First-principles data

- amorphous Si3N4 with 4.3 NH2 and 4.3 NH per nm², H2 adsorbed on a full inhibitor layer of hexafluoroacetylacetone (enol) (bound by Hhfac + NH2* → C5HO2F6* + NH3; 1.7 per nm²), 1.16 nm² cell: transition-state theory on ωB97M-V//r2SCAN+rVV10 (remark: r2SCAN+rVV10 missed its lab check on layers' densities and losses; one patch of a glass that a learned potential made; the slab has a lower form) log10[k$_{des}$,mol (s⁻¹)] at 150 °C 12.3, log10[k$_{des}$,mol (s⁻¹)] at 250 °C 12.2, log10[k$_{des}$,mol (s⁻¹)] at 350 °C 12.2, log10[k$_{des}$,mol (s⁻¹)] at 450 °C 12.1
- methylated amorphous SiO$_{2}$ with 2.8 Si-CH$_{3}$/nm² and 1.4 OH/nm² (model of SiOCH), TiI4 adsorbed, slab cell with a surface area of 1.45 nm²: transition-state theory on rev-vdW-DF2//r2SCAN+rVV10 (remark: not checked against measurements; one patch of a glass that a learned potential made; the slab may have a lower form) log10[k$_{des}$,mol (s⁻¹)] at 150 °C 12.1
- clean Ru(0001), (cyclopentadienyl)tris(dimethylamido)hafnium adsorbed on a full inhibitor layer of bis(dimethylamino)dimethylsilane (bound by SiMe2(NMe2)2 → SiC6H17N2* + ½ H2; 1.9 per nm²), slab cell with a surface area of 1.57 nm²: transition-state theory on rev-vdW-DF2//r2SCAN+rVV10 (remark: not checked against measurements; with estimated vibrations) log10[k$_{des}$,mol (s⁻¹)] at 150 °C 12.6
- bare Cu(111), HfCl4 adsorbed on a full inhibitor layer of hexafluoroacetylacetone (enol) (bound by Hhfac → C5HO2F6* + ½ H2; 2.7 per nm²), 1.48 nm² cell: transition-state theory on optB88-vdW//r2SCAN+rVV10 (remark: not checked against measurements; with estimated vibrations) log10[k$_{des}$,mol (s⁻¹)] at 150 °C 11.7, log10[k$_{des}$,mol (s⁻¹)] at 250 °C 12.6